First-principles data

Q: What does HSE06 give for a pair made of Mg incorporated on the Al sublattice and a vacancy on the Al sublattice in 2H-AlN (charge 0, spin 1, about Cs symmetry, nucleus: Al with 4 N at 1.87 to 1.88 Å, 3.81 Å from the atom with the most spin, mean of 2 alike) (remark: the ground state is unsure; may be spin-contaminated; the isotropic part lacks core polarization)?
A: The a_iso(²⁷Al) is -14.2 MHz and the axial part b of the aluminum-27 hyperfine interaction (A∥ = A_iso + 2b) is 0.67 MHz.

Task: estimate the DD-PBE0 on HSE06 geometries result for Ca on Al's site next to Hf on Al's site in alpha-Al2O3 (R-3c) (charge +1, spin 1/2, about C1 symmetry, nucleus: Al with 6 O at 1.80 to 2.01 Å, 1.97 Å from the atom with the most spin) (remark: the isotropic part lacks core polarization).
Answer: a_iso(²⁷Al) -16.9 MHz and axial part b of the aluminum-27 hyperfine interaction (A∥ = A_iso + 2b) -0.54 MHz